DFT results

With r²SCAN, we obtain for YMn2Co2 (I4/mmm) (remark: doubtful) a lattice parameter along the a axis of 3.913 Å, a c of 10.15 Å, a mass density of 6.765 g/cc, an average nearest-neighbor distance of 2.435 Å, a minimum first-shell coordination distance d_min of Y of 2.970 Å and a maximum first-shell bond length around yttrium of 3.205 Å. Calculations on ordered Si0.375Ge0.625 (R3m) with PBEsol yield a calculated bandgap energy of 0.3 eV. Calculations on ErZrCo2 (Fm-3m) (-3% biaxial strain in the (110) plane) with r²SCAN yield a net magnetic moment μ of 1.1 Bohr magnetons per atom. Calculations on Na2AlH5 (P4/mmm) with PBEsol yield a static relative permittivity of 10. With MACE-MPA-0 (machine-learned potential), we obtain for SnCdSSe (P2/m) a bulk elastic modulus of 58 GPa. With SOGGA, we obtain for Nb3Ta2W3 (Immm) an atomic volume of 17 A^3/atom. With EV93, we obtain for Pb3SnSe4 (I-42m) (on the lattice of Cd3SnSe4) an electronic DOS in a window of about ±0.2 eV centered on the Fermi energy of 0.390 states/eV per atom. With r²SCAN, we obtain for GaIn3P2Sb2 (Amm2) a formation energy of -0.2 eV per atom. With vdW-DF-cx, we obtain for MoW2Se3Te3 (P3m1) an electronic DOS in a window of about ±0.2 eV centered on the Fermi energy of 0.369 states/eV per atom. Calculations on RuPd4CoSi3 (Amm2) with r²SCAN yield an atomic volume of 13 A^3/atom. Calculations on GeSb4Se7 (P-3m1) with r2SCAN+rVV10 yield an atomic volume of 26 A^3/atom. Calculations on Sn4PtS10 (C2/m) with r2SCAN+rVV10 yield an atomic volume of 22 A^3/atom. Calculations on ordered SnSe0.5Te0.5 (Cm) (on the lattice of Pb2SeTe) with rev-vdW-DF2 yield a CBM effective mass of 0.22 m_0. Calculations on Rb3FeO4 (I4/mmm) (on the lattice of K3FeO4) with HSE06 (remark: doubtful: two programs disagree under PBEsol) yield a calculated bandgap energy of 1.0 eV. Calculations on YSc3AlN5 (Imm2) with MACE-MPA-0 (machine-learned potential) yield a wavenumber of the lowest-lying optical phonon at the Brillouin zone centre (negative if imaginary) of -232.4 cm-1. Calculations on TlAgPtF6 (P312) with DD-r2SCANH yield a calculated min. direct gap of 5.087 eV. With MACE-MPA-0 (machine-learned potential), we obtain for Ge3SnS2Se2 (Pmm2) an atomic volume of 23 A^3/atom. Calculations on MgAu5P (P4/mmm) with PBEsol+D3(BJ) yield an atomic volume of 17 A^3/atom. With r²SCAN, we obtain for WFe2Ni (P4/mmm) (-1.6% biaxial strain in the (001) plane) an atomic volume of 12 A^3/atom. Calculations on TaFe6Ga (P4/mmm) (+3% uniaxial strain along [001], other dimensions held) with r²SCAN yield a net magnetic moment μ of 1.6 Bohr magnetons per atom. With r²SCAN, we obtain for Pt10NiPd (P2/m) a lattice parameter along the a axis of 5.404 Å, a lattice parameter b of 4.739 Å, a c of 7.242 Å, a mass density of 19.29 g/cc, an average nearest-neighbor distance of 2.676 Å and an interaxial angle β in the conventional cell of 100.8 °. Calculations on AgCuHgGeS4 (I-4) (-1% uniaxial strain along [100]) with PBEsol yield a strain energy of 0.260 meV per atom and a uniaxial stress (tension positive) of -0.375 GPa. With PBEsol, we obtain for BeZn3S3Se (Cm) a wavenumber of the lowest-lying optical phonon at the Brillouin zone centre (negative if imaginary) of 64.59 cm-1, an average ε∞ of 6.105 and an orientationally averaged refractive index in the long-wavelength limit of 2.471. With TASK, we obtain for AgYS2 (R3m) a CBM effective mass of 0.59 m_0.